DFT results

1. DyBi [Fm-3m]: r2SCAN E_f -1.11 eV per atom [observed: formation enthalpy -45 kcal/mol (NaCl type)]
2. zirconium vanadate [Pa3̄]: r2SCAN E_f -2.90 eV per atom